DFT results

With LAK on r²SCAN geometries, we obtain for an O atom (bonded to 3 In and 1 Zn; 3.48 Å from the defect) at interstitial H (charge -1; as a hydroxyl; nearest metals In at 2.4 Å, In at 2.6 Å, In at 2.6 Å, In at 2.9 Å and In at 3.0 Å) in amorphous In-Zn oxide (In:Zn = 5:1) (remark: such values missed their lab check; a learned potential made the glass; it may ionize in a larger cell; metals trap two of the electrons, and in HSE06 such forms are almost never as stable as charge +1; includes a lasting rearrangement of the glass) a ¹⁷O quadrupole coupling C_Q (eQV_zz/h) of 1.74 MHz.

With HSE06 on r²SCAN geometries, we obtain for an O atom (bonded to 3 In; 2.40 Å from the defect) at interstitial H (charge +1; as a hydroxyl; nearest metals In at 2.6 Å, In at 2.6 Å, In at 2.8 Å, In at 2.8 Å and In at 3.5 Å) in In2O3 in the amorphous state (remark: such values missed their lab check; a learned potential made the glass) a ¹⁷O quadrupole coupling C_Q (eQV_zz/h) of 3.60 MHz.

Calculations on an O atom (bonded to 2 In and 2 Ga; 2.43 Å from the defect) at an O vacancy (charge +2; the missing O was bonded to 1 In and 2 Ga; nearest metals In at 1.9 Å, Ga at 2.0 Å, Ga at 2.1 Å, In at 3.3 Å and In at 3.4 Å) in amorphous In-Ga-O with In:Ga = 1:2 with LAK on r²SCAN geometries (remark: such values missed their lab check; a learned potential made the glass; includes a lasting rearrangement of the glass) yield a ¹⁷O quadrupole coupling C_Q (eQV_zz/h) of -1.42 MHz.

With HSE06 on r²SCAN geometries, we obtain for an O atom (bonded to 1 In and 2 Ga; 3.20 Å from the defect) at an O vacancy (charge 0; the missing O was bonded to 2 Ga and 2 Zn; nearest metals Ga at 1.5 Å, Zn at 1.8 Å, Zn at 1.9 Å, Ga at 2.4 Å and Zn at 3.5 Å) in amorphous InGaZnO4 generated with a cooling rate of 3 K/ps (remark: such values missed their lab check; a learned potential made the glass) a ¹⁷O quadrupole coupling C_Q (eQV_zz/h) of 5.05 MHz.

Calculations on an O atom (bonded to 1 Ga and 3 Zn; to 1 In, 1 Ga and 2 Zn without the defect; 3.63 Å from the defect) at interstitial H (charge -1; as H on metal; nearest metals In at 1.8 Å, In at 2.5 Å, In at 2.9 Å, In at 3.2 Å and Zn at 3.3 Å) in amorphous 2:1:3 indium-gallium-zinc oxide with HSE06 on r²SCAN geometries (remark: such values missed their lab check; a learned potential made the glass; usually not the lowest form at this charge; the sign means little, as η is near 1) yield a ¹⁷O quadrupole coupling C_Q (eQV_zz/h) of 1.82 MHz.

Calculations on an O atom (bonded to 2 In and 1 Ga; 3.20 Å from the defect) at an O vacancy (charge 0; the missing O was bonded to 2 In and 2 Zn; nearest metals In at 1.8 Å, In at 2.2 Å, Zn at 2.4 Å, Zn at 3.0 Å and Zn at 3.4 Å) in amorphous In-Ga-Zn oxide (In:Ga:Zn = 1:1:4) with HSE06 on r²SCAN geometries (remark: such values missed their lab check; a learned potential made the glass; it may ionize in a larger cell) yield a ¹⁷O quadrupole coupling C_Q (eQV_zz/h) of 4.76 MHz.

With HSE06 on r²SCAN geometries, we obtain for an O atom (bonded to 1 In and 2 Zn; 3.09 Å from the defect) at an O vacancy holding one H (charge +1; as H on metal; the missing O was bonded to 2 In and 1 Zn; nearest metals In at 2.0 Å, Zn at 2.1 Å, In at 2.2 Å, In at 3.1 Å and Zn at 3.7 Å) in amorphous In-Zn oxide (In:Zn = 1:1) (remark: such values missed their lab check; a learned potential made the glass) a ¹⁷O quadrupole coupling C_Q (eQV_zz/h) of 4.49 MHz.

Calculations on an O atom (bonded to 2 In and 1 Ga; 3.53 Å from the defect) at interstitial H (charge +1; as a hydroxyl; nearest metals Ga at 2.5 Å, Ga at 2.5 Å, In at 2.6 Å, Ga at 2.7 Å and In at 3.1 Å) in amorphous 2:2:1 indium-gallium-zinc oxide with LAK on r²SCAN geometries (remark: such values missed their lab check; a learned potential made the glass; the sign means little, as η is near 1) yield a ¹⁷O quadrupole coupling C_Q (eQV_zz/h) of -4.03 MHz.